Computed values

Task: estimate the hybrid DFT (HSE06) result for a neutral vacancy on the vanadium sublattice (site 1 of 3) in V5W11 [P4/mmm] (supercell of 32 atoms, under vanadium-rich conditions) (remark: doubtful: it includes the strain energy of another functional's geometry).
Answer: defect formation energy 4.94 eV

Task: estimate the rVV10 result for Zr at the In position (site 2 of 2) in InTeH [P1] (1 of 8 replaced) (remark: doubtful: the moment doesn't fit the electron count, so bands are partly filled on this k-mesh).
Answer: M_tot per cell 0.779 μ_B and maximum local spin moment 0.286 μ_B

Q: What does r2SCAN-L give for a neutral Te interstitial in HfPtPd2Te8 [P3m1] (36-atom cell, from the pure elements) (remark: doubtful: it includes the strain energy of another functional's geometry)?
A: The defect formation energy is 1.13 eV.

Task: estimate the DFT-PBEsol result for FePt3Cu4 [P-1].
Answer: total magnetic moment per atom 0.39 Bohr magnetons per atom

Task: estimate the HSE06+D3(BJ) result for Be at the Sb position (site 1 of 3) in delta-Sb2Te (1 of 24 replaced).
Answer: DOS near EF (about ±0.4 eV) 0.141 states/eV per atom

Q: What does MS-PBEl give for a nanosheet of MnNiS4 [C2/m] (1-layer)?
A: The total magnetic moment per atom is 0.50 Bohr magnetons per atom.

Q: What does DFT (r2SCAN) give for N at the O position (site 15 of 15) in Al10Ge2O19 [Cmc21] (1 of 38 replaced)?
A: The calculated widest gap in the density of states around EF is 2.186 eV and the calculated gap between the highest occupied and lowest unoccupied levels is 2.186 eV.

Q: What does DFT (r2SCAN) give for the (010) surface of Ti2NbB4 [Immm] (8.1 Å film)?
A: The γ_surf is 3.86 J/m^2.

Q: What does DFT-PBEsol give for the (010) surface of BaSr4Ca8 [C2/m] (8.5 Å film)?
A: The WF is 2.60 eV.

Task: estimate the hybrid DFT (HSE06) result for Al at the Ge position (next to 6 Fe and 3 Ta) in TaFeGe [P-62m] (16.7% Al doping) (remark: doubtful: the cells may be in different spin or electronic states, so their differences needn't come from the stated change).
Answer: DOS near EF (about ±0.4 eV) 0.454 states/eV per atom and M_tot per cell 15.82 μ_B

Q: What does DFT-PBEsol give for Cu at the Pt position in RhPtNiGa [F-43m] (1 of 8 replaced)?
A: The substitution energy E_sub is 0.50 eV.

Q: What does r2SCAN+rVV10 give for ThNAt [P4/nmm] (remark: doubtful: it includes the strain energy of another functional's geometry)?
A: The formation energy is -2.10 eV atom⁻¹.

Task: estimate the Stillinger-Weber (force field) result for CdHgZn2Te4 [I-4].
Answer: Hill-averaged shear modulus GH 18.59 GPa, modulus of elasticity (Hill average) 49.34 GPa, highest Gamma-point phonon wavenumber of the calculated cell 264.1 cm⁻¹, mixing energy relative to HgZnTe2 and CdZnTe2 in the I-42d structure -0.030 meV/atom, Poisson's ratio (Hill) 0.327 and longitudinal sound velocity vl (polycrystalline) 3.365 km/s

Q: What does hybrid DFT (HSE06) give for Cs3TlGa2O6 [C2/m]?
A: The calculated electronic band gap is 3.05 eV.

Q: What does DFT-PBEsol give for Rb3CrH6 [Fm-3m]?
A: The bulk modulus K is 23 GPa.

Q: What does DFT (r2SCAN) give for a (10-10) slab of HfMoSi [P-62m] (film 6.1 angstroms in thickness)?
A: The DOS near EF (about ±0.2 eV) is 0.886 states/eV per atom.

Task: estimate the DFT (r2SCAN) result for CaMg5Sn6 [C2/m].
Answer: a-axis lattice constant 9.760 Å, unit-cell parameter b 14.49 Å, unit-cell edge length c 4.617 Å, calculated density 5.003 g/cc, average nearest-neighbor distance 3.112 Å and lattice parameter β (conventional cell) 117.3 °

Q: What does hybrid DFT (HSE06) give for a (10-11) slab of Ca5Pb3 [P63/mcm] (film 13.0 angstroms in thickness)?
A: The DOS near EF (about ±0.2 eV) is 0.351 states/eV per atom.

Q: What does DFT (r2SCAN) give for neutral Mg on the Mn site in Li2MgMnF6 [R3] (40-atom supercell)?
A: The M_tot per cell is 15 μ_B and the maximum local spin moment is 4.394 μ_B.

Q: What does PET-MAD-S 1.6 (machine-learned potential) give for a (11-20) slab of MgRh4Zn3 [R-3m] (film 10.6 angstroms in thickness)?
A: The γ_surf is 1.79 J/m^2.

Task: estimate the optB88-vdW result for Ba2SbTe5 [I4mm].
Answer: DOS near EF (about ±0.4 eV) 0.261 states/eV per atom

Q: What does DFT (r2SCAN) give for a (11-20) slab of MgS2 [R-3m] (film 5.9 angstroms in thickness)?
A: The average nearest-neighbor distance is 2.222 Å, the extent of the slab's atomic coordinates along the surface normal is 3.975 Å and the shortest interatomic contact is 2.070 Å.

Task: estimate the DFT (r2SCAN) result for MgCu2In2S5 [Cm].
Answer: a-axis lattice constant 20.48 Å, unit-cell parameter b 3.954 Å, unit-cell edge length c 5.508 Å, calculated density 4.183 g/cc, average nearest-neighbor distance 2.352 Å and lattice parameter β (conventional cell) 105.5 °

Task: estimate the AM05 result for Y3Pd2Mg [P4/mmm].
Answer: DOS near EF (about ±0.4 eV) 0.797 states/eV per atom

Task: estimate the DFT (r2SCAN) result for a (11-20) slab of ZrGe2O6 [P-31m] (film 9.8 angstroms in thickness).
Answer: ionization potential (IP) 7.85 eV

Task: estimate the DFT-PBEsol result for ZnCdSe4 [P21/c].
Answer: mean atomic volume 22.1 Å³ per atom

Q: What does PET-MAD-S 1.6 (machine-learned potential) give for BaScAs [P4/nmm]?
A: The formation energy is -1.08 eV atom⁻¹.

Task: estimate the TM result for neutral Al on the As site (site 2 of 2) in Al2AsSb [Pmm2] (48-atom supercell).
Answer: calculated widest gap in the density of states around EF 0.598 eV and calculated gap between the highest occupied and lowest unoccupied levels 0.000 eV

Task: estimate the DFT-PBEsol result for the (110) surface of AuInSn [F-43m] (9.3 Å film).
Answer: DOS near EF (about ±0.2 eV) 0.318 states/eV per atom

Task: estimate the HSE12 result for a sheet of AuHS [Aem2] (1 layer).
Answer: calculated min. direct gap 3.367 eV

Task: estimate the HSE12 result for a (11-20) slab of Zr4SiC2P [P-6m2] (film 8.4 angstroms in thickness) (remark: doubtful: it includes the strain energy of another functional's geometry).
Answer: γ_surf 2.08 J/m^2

Task: estimate the hybrid DFT (HSE06) result for the (100) surface of K2NaNbSe4 [I-42m] (4.0 Å film).
Answer: calculated electronic band gap 2.75 eV